DFT results

hexagonal calcium zinc oxysulfide in P6<sub>3</sub>mc, no. 186
functional: PBEsol
remark: without LO-TO splitting
ω<sub>max</sub>(Γ): 605 cm^-1

orthorhombic Au<sub>2</sub>BaGa<sub>2</sub>Hf in Amm2, no. 38
functional: r2SCAN
mean density of states in a window of roughly ±0.4 eV centred on E<sub>F</sub>: 0.391 states/eV per atom

LuMoN3 in Ama2
functional: r2SCAN
average electron effective mass: 1.04 m₀

rhombohedral AgCl<sub>3</sub>Mg in R-3, no. 148, +3% biaxial strain parallel to (0001)
functional: r²SCAN+D3(BJ)-ATM
remark: doubtful: the cell's symmetry or starting geometry may have kept it from a lower structure
lowest q = 0 optical phonon frequency ν<sub>opt</sub> (minus sign if imaginary): 13.49 cm^-1
mean high-frequency relative permittivity: 3.286

monoclinic Mg<sub>2</sub>S<sub>3</sub>SeZn<sub>2</sub> in Pm, no. 6, uniaxial [010] strain of -0.8%
functional: PBEsol
lowest q = 0 optical phonon frequency ν<sub>opt</sub> (minus sign if imaginary): 62.00 cm^-1
mean high-frequency relative permittivity: 5.256
orientationally averaged refractive index in the long-wavelength limit: 2.293

tetragonal AlC<sub>4</sub>Ca<sub>2</sub> in I4/mmm, no. 139
functional: r²SCAN+D3(BJ)
volume per atom: 14.0 Å³/atom

ZrGaAl2 in I4/mmm, at 5 GPa
functional: HSE06
lowest q = 0 optical phonon frequency ν<sub>opt</sub> (minus sign if imaginary): 87.11 cm^-1

AlB2-type titanium diboride
functional: PBEsol
mean density of states in a window of roughly ±0.4 eV centred on E<sub>F</sub>: 0.136 states/eV per atom

monoclinic CsIr<sub>3</sub>Rb<sub>2</sub>S<sub>6</sub> in Cm, no. 8, -2% biaxial strain parallel to (001)
functional: HSE06
calculated VBM–CBM gap: 2.34 eV

tetragonal AuCs<sub>2</sub>CuI<sub>6</sub> in I4/mmm, no. 139
functional: HSE06
calculated E<sub>g</sub> (direct): 1.576 eV

trigonal MgS<sub>5</sub>Se<sub>3</sub>Zn<sub>7</sub> in P3m1, no. 156
functional: PET-OMat-S+D3(BJ) (machine-learned potential)
lowest q = 0 optical phonon frequency ν<sub>opt</sub> (minus sign if imaginary): 26.58 cm^-1
mean κ<sub>lat</sub> (T = 300 K): 10.61 W/mK
κ<sub>L</sub> perpendicular to c at 300 K: 11.96 W/mK
lattice thermal conductivity κ<sub>L</sub> along c at 300 K: 7.897 W/mK
average κ<sub>L</sub> at 300 K (isotopically pure): 11.10 W/mK

rhombohedral tin sesquioxide in R-3, no. 148, +1.2% biaxial strain parallel to (0001)
functional: rVV10
calculated E<sub>g</sub> (direct): 2.638 eV

tetragonal CoFe<sub>3</sub>Sn<sub>8</sub> in P422, no. 89
functional: r2SCAN
mean density of states in a window of roughly ±0.4 eV centred on E<sub>F</sub>: 0.561 states/eV per atom
spin polarisation near the Fermi level: -7.25 %
maximum spin magnetic moment on a single atom: 2.765 μB

MgAgO2 in Cmmm
functional: HSE06
calculated VBM–CBM gap: 0.00 eV

cubic Co<sub>3</sub>Cr in Pm-3m, no. 221
functional: OFR2
remark: doubtful: the cell isn't fully relaxed
volume per atom: 10.4 Å³/atom

monoclinic Hg<sub>3</sub>MgSSe<sub>2</sub>Te in Cm, no. 8, -1.2% biaxial strain parallel to (100)
functional: r2SCAN
lowest q = 0 optical phonon frequency ν<sub>opt</sub> (minus sign if imaginary): 19.59 cm^-1

orthorhombic Al<sub>3</sub>Au<sub>2</sub>HfPtTi<sub>2</sub> in Amm2, no. 38
functional: PBEsol
lowest q = 0 optical phonon frequency ν<sub>opt</sub> (minus sign if imaginary): 85.87 cm^-1

rhombohedral Ga<sub>2</sub>SSe in R3m, no. 160
functional: DD-RSH-CAM
calculated VBM–CBM gap: 2.24 eV

HfRuCuSi2 in I-4m2, +2.25% biaxial strain in the (001) plane
functional: HISS
remark: without LO-TO splitting
ω<sub>max</sub>(Γ): 545 cm^-1

hexagonal AuCaP in P6<sub>3</sub>/mmc, no. 194
functional: PBEsol
Hill shear modulus: 38.21 GPa
E<sub>VRH</sub>: 98.46 GPa
Voigt-Reuss-Hill Poisson ratio ν<sub>VRH</sub>: 0.288
polycrystalline longitudinal sound velocity: 4.190 km s⁻¹
transverse acoustic velocity v<sub>T</sub> in polycrystalline form: 2.285 km s⁻¹
Debye characteristic temperature from elastic data: 278.3 K

tetragonal C<sub>6</sub>HfNb<sub>3</sub>Ta<sub>2</sub> in P4/mmm, no. 123
functional: r²SCAN+D3(BJ)-ATM
mean density of states in a window of roughly ±0.4 eV centred on E<sub>F</sub>: 0.322 states/eV per atom

Zr2SnS5Se in P3m1
functional: SevenNet-0+D3(BJ) (machine-learned potential)
remark: without LO-TO splitting
ω<sub>max</sub>(Γ): 329 cm^-1

orthorhombic O<sub>4</sub>SiSn in C222<sub>1</sub>, no. 20
functional: r2SCAN
remark: without LO-TO splitting
ω<sub>max</sub>(Γ): 1064 cm^-1

CdHgTeSe in Cm
functional: PBEsol
remark: without LO-TO splitting
ω<sub>max</sub>(Γ): 177 cm^-1